Simulation summary

We ran DFT-LDA on Si2GeO6 (space group C2) and found that its largest normal-mode wavenumber at the simulation cell's Brillouin-zone center is 1084 cm⁻¹ and its excess enthalpy over a mechanical mixture of P3221 SiO2 and P3221 GeO2 is 3.893 meV atom⁻¹.
We ran WC on Si5Ge3 (space group P-43m) and found that its largest normal-mode wavenumber at the simulation cell's Brillouin-zone center is 470.8 cm⁻¹ and its mixing enthalpy (reference states: Ge and Si, both in space group Fd-3m) is 15.81 meV atom⁻¹.
We ran PET-MAD-S 1.6 (machine-learned potential) on As1 P3 Th4 (space group #229) and found that its largest normal-mode wavenumber at the simulation cell's Brillouin-zone center is 218.1 cm⁻¹ and its excess enthalpy over a mechanical mixture of Pm-3m ThP and Pm-3m ThAs is 0.941 meV atom⁻¹.
We ran PET-OMat-S (machine-learned potential) on Ag3 P1 S3 (space group #161) and found that its largest normal-mode wavenumber at the simulation cell's Brillouin-zone center is 412.7 cm⁻¹.
We ran GGA-PBEsol on Sn3Ge3P8 (space group P-6) and found that its largest normal-mode wavenumber at the simulation cell's Brillouin-zone center is 418.6 cm⁻¹.
When B3 MgO is calculated with GGA-PBEsol, the largest normal-mode wavenumber at the simulation cell's Brillouin-zone center is 520.6 cm⁻¹.
When Cs2MgCdBr6 (space group P-3m1) is calculated with r²SCAN, the largest normal-mode wavenumber at the simulation cell's Brillouin-zone center is 261.5 cm⁻¹ and the excess enthalpy over a mechanical mixture of P63/mmc CsCdBr3 and P63/mmc CsMgBr3 is 2.825 meV atom⁻¹.
We ran PET-OMat-S+D3(BJ) (machine-learned potential) on SnGe5N8 (space group Pm) and found that its largest normal-mode wavenumber at the simulation cell's Brillouin-zone center is 898.1 cm⁻¹ and its excess enthalpy over a mechanical mixture of P63/m Sn3N4 and P63/m Ge3N4 is 36.04 meV atom⁻¹.
When O6 Pb2 Sn1 Ti1 (space group #225) is calculated with GGA-PBE, the largest normal-mode wavenumber at the simulation cell's Brillouin-zone center is 768.1 cm⁻¹, the G_Hill is 41.25 GPa, the Young's modulus E in the Hill approximation is 113.9 GPa, the single-crystal elastic constant C11 is 262.5 GPa, the single-crystal elastic constant C12 is 106.9 GPa and the single-crystal elastic constant C44 is 26.20 GPa.
When Li4SO (space group P4/mmm) is calculated with GGA-PBE, the largest normal-mode wavenumber at the simulation cell's Brillouin-zone center is 643.6 cm⁻¹.
When As1 P3 Te4 Th4 (space group #121) is calculated with GGA-PBEsol, the largest normal-mode wavenumber at the simulation cell's Brillouin-zone center is 313.0 cm⁻¹.
We ran SevenNet-l3i5 (machine-learned potential) on Hf2 Mo1 O10 W1 (space group #8) and found that its largest normal-mode wavenumber at the simulation cell's Brillouin-zone center is 904.1 cm⁻¹ and its excess enthalpy over a mechanical mixture of Pm HfMoO5 and Pm HfWO5 is 1.197 meV atom⁻¹.
We ran TPSS on Ge2 S1 Te1 (space group #123) and found that its largest normal-mode wavenumber at the simulation cell's Brillouin-zone center is 126.2 cm⁻¹.
When S1 Se1 Zn2 (space group #115) is calculated with GGA-PBEsol, the largest normal-mode wavenumber at the simulation cell's Brillouin-zone center is 303.3 cm⁻¹ and the excess enthalpy over a mechanical mixture of F-43m ZnS and F-43m ZnSe is 9.698 meV atom⁻¹.
When As1 P1 S3 Y4 (space group #187) is calculated with r²SCAN, the largest normal-mode wavenumber at the simulation cell's Brillouin-zone center is 378.3 cm⁻¹ and the excess enthalpy over a mechanical mixture of P-6m2 Y4P2S3 and P-6m2 Y4As2S3 is 9.577 meV atom⁻¹.
When Hf1 K1 O6 Sc1 Sn1 (space group #6) is calculated with GGA-PBE, the largest normal-mode wavenumber at the simulation cell's Brillouin-zone center is 735.0 cm⁻¹.